First-principles data

| compound | case | method | remark | EB of occupied level 7 (numbered from the HOMO, degenerate levels grouped) [eV] | EB of occupied level 8 (numbered from the HOMO, degenerate levels grouped) [eV] | EB of occupied level 9 (numbered from the HOMO, degenerate levels grouped) [eV] | EB of occupied level 10 (numbered from the HOMO, degenerate levels grouped) [eV] | EB of occupied level 11 (numbered from the HOMO, degenerate levels grouped) [eV] | EB of occupied level 12 (numbered from the HOMO, degenerate levels grouped) [eV] |
|---|---|---|---|---|---|---|---|---|---|
| gaseous VI4 | name: vanadium tetraiodide | G0W0@ωB97X-D3(BJ)//ωB97X-D3(BJ) | not checked against measurements | 11.1 | 11.2 | 11.3 | 11.4 | 12.2 | 21.1 |